Calculated properties

With GFN1-xTB (tight binding), we obtain for moissanite-6H (SiC) (uniaxially strained by -1.5% along [0001]) a calculated band gap of 2.25 eV. In the lab, unstrained SiC (6H, P63mc) shows a band gap of 3.03 eV (300 K). Calculations on Li [No. 229] ((001) biaxial strain, ε = -1.5%) with DFT-r2SCAN yield a phonon-limited resistivity at 300 K of 10.0 μΩ cm. Experimentally, unstrained Li (bcc, Im-3m) has a resistivity of 8.55 μΩ cm (273 K). Calculations on CdZnS2 [P-4m2] (on the lattice of CdZnSe2) with DFT-PBE yield a calculated band gap of 1.10 eV. With DFT-PBEsol, we obtain for KNa2CuO2 [I4mm] (at 8 GPa) (remark: doubtful) a mean electron mass of 0.93 m_e.